Calculated properties

According to PET-OMAD-S (machine-learned potential), In3Ga2N5 (C2/m) has a VRH shear modulus G of 102.4 GPa, a Young's modulus (Voigt–Reuss–Hill average) of 258.1 GPa, a νH of 0.260, a longitudinal sound velocity vl (polycrystalline) of 6.248 km s⁻¹, a S-wave velocity of the polycrystalline material of 3.558 km s⁻¹ and a Debye temperature derived from elastic moduli of 523.6 K.
According to MACE-MPA-0 (machine-learned potential), Cu3Co2W3 (P-62m) has a VRH shear modulus G of 65.21 GPa, a Young's modulus (Voigt–Reuss–Hill average) of 177.9 GPa, an elastic constant C11 of 266.4 GPa, an elastic constant C12 of 175.9 GPa, an elastic constant C13 of 178.7 GPa and an elastic constant C33 of 397.5 GPa.
At the MACE-MPA-0 (machine-learned potential) level, Hf5Ga2B3 (R-3m) shows a VRH shear modulus G of 62.51 GPa, a Young's modulus (Voigt–Reuss–Hill average) of 156.5 GPa, an elastic constant C11 of 173.2 GPa, an elastic constant C12 of 81.30 GPa, an elastic constant C13 of 68.25 GPa and an elastic constant C33 of 165.5 GPa.
According to PET-OMat-S (machine-learned potential), In3CuLa4 (P4/mmm) has a VRH shear modulus G of 18.35 GPa, a Young's modulus (Voigt–Reuss–Hill average) of 48.73 GPa, an elastic constant C11 of 58.70 GPa, an elastic constant C12 of 39.17 GPa, an elastic constant C13 of 41.57 GPa and an elastic constant C33 of 61.97 GPa.
According to PET-OMat-S (machine-learned potential), Pd8Os (I4/mmm) has a VRH shear modulus G of 61.54 GPa, a Young's modulus (Voigt–Reuss–Hill average) of 165.1 GPa, an elastic constant C11 of 274.2 GPa, an elastic constant C12 of 101.7 GPa, an elastic constant C13 of 147.2 GPa and an elastic constant C33 of 224.8 GPa.
According to r2SCAN, PbCdRb2Te4 (I-42m) (in the Rb2CdGeTe4 lattice) has a VRH shear modulus G of 10.93 GPa, a Young's modulus (Voigt–Reuss–Hill average) of 27.89 GPa, an elastic constant C11 of 34.41 GPa, an elastic constant C12 of 13.13 GPa and an elastic constant C13 of 11.38 GPa.
According to PET-OMat-S (machine-learned potential), GaHf2Si2 (Immm) has a VRH shear modulus G of 73.96 GPa, a Young's modulus (Voigt–Reuss–Hill average) of 185.7 GPa, a νH of 0.256, a longitudinal sound velocity vl (polycrystalline) of 4.912 km s⁻¹, a S-wave velocity of the polycrystalline material of 2.814 km s⁻¹ and a Debye temperature derived from elastic moduli of 360.8 K.
At the MACE-MPA-0 (machine-learned potential) level, Zn2V2Se3S3 (Pm) shows a VRH shear modulus G of 21.66 GPa, a Young's modulus (Voigt–Reuss–Hill average) of 53.57 GPa, a νH of 0.237, a longitudinal sound velocity vl (polycrystalline) of 3.735 km s⁻¹, a S-wave velocity of the polycrystalline material of 2.194 km s⁻¹ and a Debye temperature derived from elastic moduli of 263.0 K.